Within PBEsol, Sc₂HfSe₄ (Cmmm) is found to have an elastic Debye temperature θ_D of 315.9 K.

Within optB88-vdW, BaTaN₂ (R-3m) is found to have an elastic Debye temperature θ_D of 450.1 K.

Lu2GaTe (R-3m) was studied in PBEsol, where its elastic Debye temperature θ_D equals 213.5 K.

SnSi3O8 (C2/m) was studied in PBEsol, where its elastic Debye temperature θ_D equals 897.6 K.

CaSc₃ (P-6m2) was studied in PBEsol, where its elastic Debye temperature θ_D equals 306.0 K.

Sr₂HgO₂Br₂ (C2/m) was studied in PBEsol, where its elastic Debye temperature θ_D equals 190.1 K.

Within vdW-DF2, RbK2I3 (P-3m1) is found to have an elastic Debye temperature θ_D of 128.8 K.

Within PBEsol, CsInO₂ (R-3m) is found to have an elastic Debye temperature θ_D of 326.5 K.

ZnIn₂SiO₆ (R3) was studied in PBEsol, where its elastic Debye temperature θ_D equals 466.7 K.

Within r2SCAN, BaC₂ (barium dicarbide) (C2/c) is found to have an elastic Debye temperature θ_D of 171.8 K.

Within PBEsol, Li4BaAs2 (R-3m) is found to have an elastic Debye temperature θ_D of 342.2 K.

Within r2SCAN, TaRh₂Al (P4/mmm) is found to have an elastic Debye temperature θ_D of 426.3 K.

Within HSE06, Nb₂In (I4/mmm) is found to have an elastic Debye temperature θ_D of 378.1 K.

Measurements on Rh (fcc, Fm-3m) find a Debye temperature of 480 K. Within PET-OMAD-S (machine-learned potential), Rh (metallic rhodium) (R-3m) is found to have an elastic Debye temperature θ_D of 485.7 K.

Within r2SCAN, NaHgBiF₆ (P3) is found to have an elastic Debye temperature θ_D of 285.6 K.

BaLa₂TiO₆ (R3) was studied in r2SCAN, where its elastic Debye temperature θ_D equals 320.6 K.